DFT results

compound & case & functional & remark & O 1s XPS binding energy shift (initial-state approximation) referenced to the mean of all O sites in the defect-free film [eV] & O 1s binding energy shift in the initial-state approximation, relative to the same atom without the defect [eV] \\
\hline
a-InGaZnO$_{4}$ (cooling rate 270 K/ps) & O atom (bonded to 1 Ga and 3 Zn; 2.86 Å from the defect) at an O vacancy holding two H (charge 0; as two H on metals; the missing O was bonded to 3 Zn; nearest metals Zn at 1.6 Å, Zn at 2.1 Å, Zn at 2.3 Å, Zn at 3.1 Å and In at 3.7 Å) & DFT-r2SCAN & not checked against measurements; a learned potential made the glass; with the core hole its sign may differ & 0.06 & 0.16 \\